DFT results

DFT (r2SCAN) gives Ta7WN8 (space group #164) a ΔHf of -0.97 eV per atom.
LAK predicts that TiPt6Pd (space group #123) (remark: doubtful: it includes the strain energy of another functional's geometry) has a ΔHf of -0.49 eV per atom.
hybrid DFT (HSE06) gives TaNbW4Mo2 (space group P-4m2) (remark: doubtful: it includes the strain energy of another functional's geometry) a ΔHf of -0.10 eV per atom.
DFT (r2SCAN) gives In5P4As (space group #119) a ΔHf of -0.37 eV per atom.
PET-OMat-S (machine-learned potential) predicts that Cd2MgZn3Te6 (space group #1) has a ΔHf of -0.53 eV per atom.
PET-MAD-S 1.6 (machine-learned potential) gives Pb3Se2Te (space group C2/c) a ΔHf of -0.62 eV per atom.
DFT-LDA gives Co2Pt2IrAl (space group P4mm) (remark: doubtful: it includes the strain energy of another functional's geometry) a ΔHf of -0.19 eV per atom.
DFT (PBEsol) gives Ga3VO7 (space group #160) a ΔHf of -2.05 eV per atom.
DFT (r2SCAN) predicts that Sr4As2O (space group #107) has a ΔHf of -1.86 eV per atom.
PET-MAD-S 1.6 (machine-learned potential) gives WMo2Pt (space group #40) a ΔHf of -0.09 eV per atom.
PET-OMAD-S (machine-learned potential) gives BaRh2GeP (space group I4mm) a ΔHf of -0.92 eV per atom.
DFT (r2SCAN) predicts that Al3Ga5C2O8 (space group #1) has a ΔHf of -1.90 eV per atom.